tetragonal RhNi$_2$Si$_6$ [I4/mmm], hydrogen interstitial (H$_\text{i}$) by DFT-r2SCAN => binding energy of one added H atom -1.38 eV, volume that one added H atom takes up 3.3 Å³, change of the cell's net moment with one H atom added 0.00 μB
hexagonal Al$_9$Rh$_2$Cs [P6/mmm], hydrogen interstitial (H$_\text{i}$) by DFT-r2SCAN => binding energy of one added H atom 0.49 eV, volume that one added H atom takes up 4.1 Å³, change of the cell's net moment with one H atom added 0.00 μB
hexagonal Rh$_3$Co [P6$_3$/mmc], hydrogen interstitial (H$_\text{i}$) by DFT-r2SCAN (remark: in a cell of 16 atoms) => binding energy of one added H atom -0.16 eV, volume that one added H atom takes up 2.3 Å³
Ta5AlC6 [C2/m], interstitial H by DFT-r2SCAN => binding energy of one added H atom -1.69 eV, volume that one added H atom takes up 3.1 Å³, change of the cell's net moment with one H atom added 0.00 μB
zinc-blende aluminum arsenide, hydrogen interstitial (H$_\text{i}$) by r2SCAN+rVV10 => binding energy of one added H atom -1.93 eV, volume that one added H atom takes up 1.8 Å³, change of the cell's net moment with one H atom added 0.60 μB
CsIr2Al9 [P6/mmm], interstitial H by BEEF-vdW => binding energy of one added H atom 0.38 eV, volume that one added H atom takes up 3.4 Å³, change of the cell's net moment with one H atom added 0.00 μB
cubic Sn$_{18}$Pb$_8$NaTe$_{27}$ [Fm$\bar{3}$m], hydrogen interstitial (H$_\text{i}$) by DFT-r2SCAN => binding energy of one added H atom -0.64 eV, volume that one added H atom takes up 52.4 Å³, change of the cell's net moment with one H atom added 0.00 μB
orthorhombic Pd$_3$ScY$_2$ [Cmcm], hydrogen interstitial (H$_\text{i}$) by DFT-r2SCAN => binding energy of one added H atom 0.32 eV, volume that one added H atom takes up 1.3 Å³, change of the cell's net moment with one H atom added 0.00 μB
ThOs2SiC [Cmcm], interstitial H by SCAN (remark: in a cell of 20 atoms) => binding energy of one added H atom -0.63 eV, volume that one added H atom takes up 2.7 Å³
cubic Be$_4$CuPt [F$\bar{4}$3m], hydrogen interstitial (H$_\text{i}$) by MS2 (remark: in a cell of 24 atoms) => binding energy of one added H atom -0.76 eV, volume that one added H atom takes up 3.0 Å³
trigonal Be$_2$Ir$_3$Si [P$\bar{3}$m1], hydrogen interstitial (H$_\text{i}$) by DFT-r2SCAN => binding energy of one added H atom -1.13 eV, volume that one added H atom takes up 2.8 Å³, change of the cell's net moment with one H atom added 0.00 μB
cubic Ru$_4$PrAs$_{12}$ [Im$\bar{3}$], hydrogen interstitial (H$_\text{i}$) by DFT-r2SCAN (remark: 4f moments left out) => binding energy of one added H atom -0.28 eV, volume that one added H atom takes up 4.3 Å³, change of the cell's net moment with one H atom added 0.00 μB
PtCuBe2 [P21], interstitial H by DFT-r2SCAN (remark: in a cell of 16 atoms) => binding energy of one added H atom -0.56 eV, volume that one added H atom takes up 3.3 Å³
rock-salt YSb [Fm-3m], interstitial H by r2SCAN+rVV10 => binding energy of one added H atom -1.06 eV, volume that one added H atom takes up -1.4 Å³, change of the cell's net moment with one H atom added 0.00 μB
Ni2ZnGa [Fm-3m], interstitial H by DFT-r2SCAN (remark: in a cell of 16 atoms) => binding energy of one added H atom -0.81 eV, volume that one added H atom takes up 4.0 Å³
monoclinic ZrAsP [C2/m], hydrogen interstitial (H$_\text{i}$) by DFT-r2SCAN => binding energy of one added H atom -0.34 eV, volume that one added H atom takes up 3.5 Å³, change of the cell's net moment with one H atom added 0.00 μB
cubic Ni$_{16}$Dy$_6$Si$_7$ [Fm$\bar{3}$m], hydrogen interstitial (H$_\text{i}$) by DFT-r2SCAN (remark: 4f moments left out) => binding energy of one added H atom 0.52 eV, volume that one added H atom takes up 2.0 Å³, change of the cell's net moment with one H atom added 0.00 μB
trigonal MoTa$_6$N$_7$ [P3$_1$], hydrogen interstitial (H$_\text{i}$) by DFT-r2SCAN => binding energy of one added H atom -1.44 eV, volume that one added H atom takes up 2.8 Å³, change of the cell's net moment with one H atom added 0.00 μB
cubic Ta$_4$C$_3$N [Pm$\bar{3}$m], hydrogen interstitial (H$_\text{i}$) by DFT-PBEsol => binding energy of one added H atom -2.06 eV, volume that one added H atom takes up 3.5 Å³, change of the cell's net moment with one H atom added 0.00 μB
tetragonal Be$_3$Cu$_2$Ni$_4$Si$_3$ [I4/mmm], hydrogen interstitial (H$_\text{i}$) by DFT-r2SCAN => binding energy of one added H atom -1.36 eV, volume that one added H atom takes up 3.8 Å³, change of the cell's net moment with one H atom added 0.00 μB
α-diniobium carbide [Pnma], hydrogen interstitial (H$_\text{i}$) by DFT-r2SCAN => binding energy of one added H atom 0.65 eV, volume that one added H atom takes up 1.8 Å³, change of the cell's net moment with one H atom added 0.00 μB
monoclinic AlB$_2$P$_3$ [Cc], hydrogen interstitial (H$_\text{i}$) by DFT-r2SCAN => binding energy of one added H atom -1.24 eV, volume that one added H atom takes up 7.9 Å³, change of the cell's net moment with one H atom added 1 μB
tetragonal Pd$_{13}$Mg$_3$Si$_2$ [P4/mmm], hydrogen interstitial (H$_\text{i}$) by DFT-r2SCAN => binding energy of one added H atom 0.51 eV, volume that one added H atom takes up 2.0 Å³, change of the cell's net moment with one H atom added 0.00 μB
hexagonal Ta$_3$Zr$_2$LiN$_6$ [P6$_3$/mcm], hydrogen interstitial (H$_\text{i}$) by DFT-r2SCAN => binding energy of one added H atom -1.39 eV, volume that one added H atom takes up 2.6 Å³, change of the cell's net moment with one H atom added 0.00 μB
SrPd2As2 [I4/mmm], interstitial H by DFT-r2SCAN => binding energy of one added H atom -0.22 eV, volume that one added H atom takes up 2.6 Å³, change of the cell's net moment with one H atom added 0.00 μB
ScMg2 [P-3m1], interstitial H by DFT-r2SCAN (remark: in a cell of 18 atoms) => binding energy of one added H atom 1.04 eV, volume that one added H atom takes up 3.4 Å³
cubic AlTc$_2$Mo [Fm$\bar{3}$m], hydrogen interstitial (H$_\text{i}$) by DFT-r2SCAN => binding energy of one added H atom -0.43 eV, volume that one added H atom takes up 3.0 Å³, change of the cell's net moment with one H atom added 0.00 μB
monoclinic IrW$_4$B$_4$ [C2/m], hydrogen interstitial (H$_\text{i}$) by DFT-r2SCAN (remark: in a cell of 27 atoms) => binding energy of one added H atom -1.16 eV, volume that one added H atom takes up 2.7 Å³
hexagonal Rh$_3$Ni$_3$SrAs$_4$ [P$\bar{6}$m2], hydrogen interstitial (H$_\text{i}$) by DFT (LDA) => binding energy of one added H atom -0.56 eV, volume that one added H atom takes up 4.0 Å³, change of the cell's net moment with one H atom added 0.00 μB
tetragonal PtFe$_2$ [P4/mmm], hydrogen interstitial (H$_\text{i}$) by DFT-r2SCAN => binding energy of one added H atom 0.15 eV, volume that one added H atom takes up 3.6 Å³, change of the cell's net moment with one H atom added 0.86 μB, net moment lost on adding one H atom -0.86 μB
trigonal HfHg$_2$Se$_2$ [P$\bar{3}$m1], hydrogen interstitial (H$_\text{i}$) by r2SCAN+rVV10 (remark: with one Hg atom pushed out of its site, may include the filling of a band) => binding energy of one added H atom -0.64 eV
orthorhombic ReW$_2$Si$_6$ [Fmmm], hydrogen interstitial (H$_\text{i}$) by DFT-r2SCAN => binding energy of one added H atom -2.05 eV, volume that one added H atom takes up 3.8 Å³, change of the cell's net moment with one H atom added 0.00 μB